compound & system & theory & remark & E(initial) − E(neutral DB) − E(H2, gas) − E(hole at GaAs VBM) [eV] \\
\hline
As_2O≡Ga• centre near the interface of Al2O3 on Ga-terminated GaAs(001) & 0.8 Å into the GaAs from interface 1, the upper cation-terminated (001) face of GaAs against Al2O3, total charge +1, reaction: Ga-H + H in a bond of the channel → bare Ga + H2 & HSE06 & one path at one site in one model; the bonds that change differ from those named; the reactants have a lower arrangement; not checked against measurements & -0.61 \\